First-principles data

Calculations on B on Si's site next to C on N's site in β-Si3N4 (space group P63/m) (charge -1, spin 1/2, on the N site with 3 Si at a mean 1.73 Å, about Cs symmetry, nucleus: N with 3 Si at 1.73 to 1.75 Å, 2.95 Å from the atom with the most spin, mean of 2 alike) with r2SCAN on HSE06 geometries (remark: in a test radical the isotropic part was over 25% off the all-electron value) yield an isotropic ¹⁴N hyperfine coupling a of 3.21 MHz and an axial ¹⁴N hyperfine coupling b (A∥ = a + 2b) of 0.78 MHz.